[PET-MAD-S 1.6 (machine-learned potential)] MgCd3S3Se [P3m1], at 3 GPa: volume = 24 Å³/atom
[vdW-DF3-opt2] AuNaCs2O [P4/mmm, no. 123]: volume = 31 Å³/atom
[r2SCAN+SOC] SrPd2SiP [I4mm]: volume = 18 Å³/atom
[GGA-PBEsol] ZnSc2In [Pmmm]: volume = 20 Å³/atom
[SCAN] L12 Pd3Pt, -1% biaxial strain in the (001) plane: volume = 15 Å³/atom
[SevenNet-l3i5 (machine-learned potential)] Li3LaSb2 [P-3m1]: volume = 23 Å³/atom
[PET-OMAD-S (machine-learned potential)] hafnium diphosphide [P6/mmm, no. 191]: volume = 16 Å³/atom
[SCAN] AuTa [P4/mmm, no. 123], 3 + 3 superlattice: volume = 17 Å³/atom